At the perturbation theory (r2SCAN) level, Ga2Te3 (Cc) shows an optical dielectric constant (AMSET input) of 9.9.

At the perturbation theory (r2SCAN) level, Pb2SnGeTe4 (Cm) (temperature: 600, bands: hse06, carriers: electrons, doping: 19) shows an optical dielectric constant (AMSET input) of 29.3.